{"compound": "tetragonal GeO2", "system": "yttrium incorporated on the germanium sublattice, charge +1, spin 1, about C2v symmetry, nucleus: Ge with 6 O at 1.88 to 1.92 Å, 4.3 Å from the atom with the most spin, mean of 4 alike", "method": "hybrid DFT (HSE06)", "remark": "the isotropic part lacks core polarization", "isotropic ⁷³Ge hyperfine coupling a [MHz]": 0.62, "axial ⁷³Ge hyperfine coupling b (A∥ = a + 2b) [MHz]": -0.06}
{"compound": "Ge", "system": "substitutional platinum impurity, at the measured lattice, charge -1, spin 1/2, about Cs symmetry, nucleus: Ge with 4 Ge at 2.45 to 2.49 Å, 3.85 Å from the atom with the most spin, mean of 2 alike", "method": "r²SCAN on HSE06 geometries", "remark": "sensitive to the k-mesh; rough, as it's sensitive to the k-mesh; the isotropic part lacks core polarization", "isotropic ⁷³Ge hyperfine coupling a [MHz]": -12.5, "axial ⁷³Ge hyperfine coupling b (A∥ = a + 2b) [MHz]": -1.08}
{"compound": "zinc-blende SiGe", "system": "yttrium incorporated on the silicon sublattice, an ordered alloy, charge 0, spin 1/2, about Cs symmetry, nucleus: Ge with 3 Si at 2.37 to 2.39 Å and 1 Y at 2.82 Å, part of the defect and with the most spin", "method": "hybrid DFT (HSE06)", "remark": "sensitive to the k-mesh; rough, as it's sensitive to the k-mesh; the isotropic part lacks core polarization", "isotropic ⁷³Ge hyperfine coupling a [MHz]": -118, "axial ⁷³Ge hyperfine coupling b (A∥ = a + 2b) [MHz]": -19.9}